ωB97M-V/SMD//B3LYP-D4 with 12 explicit outer waters gives the acid dissociation [Fe(OH)2(H2O)4] ⇌ [Fe(OH)3(H2O)]⁻ + H⁺ + 2 H2O in water (remark: this method missed its lab check; the method's mean absolute error on like measurements is 1.6 log units) a pK_a at 25 °C of 14.5 and a standard Gibbs free energy of reaction at 25 °C of 82.9 kJ/mol.